Q: What does r2SCAN give for Mg2TiRh4In in P4/mmm?
A: The 11 component of the elastic stiffness tensor in Voigt notation is 280 GPa, the 12 component of the elastic stiffness tensor in Voigt notation is 99.1 GPa, the 13 component of the elastic stiffness tensor in Voigt notation is 118 GPa, the 33 component of the elastic stiffness tensor in Voigt notation is 256 GPa, the 44 component of the elastic stiffness tensor in Voigt notation is 88.1 GPa and the 66 component of the elastic stiffness tensor in Voigt notation is 80.9 GPa.

Q: What does r2SCAN+U give for iron antimonate in I-4m2?
A: The 11 component of the elastic stiffness tensor in Voigt notation is 357 GPa, the 12 component of the elastic stiffness tensor in Voigt notation is 71.8 GPa, the 13 component of the elastic stiffness tensor in Voigt notation is 113 GPa, the 33 component of the elastic stiffness tensor in Voigt notation is 210 GPa, the 44 component of the elastic stiffness tensor in Voigt notation is 50.9 GPa and the 66 component of the elastic stiffness tensor in Voigt notation is 51.6 GPa.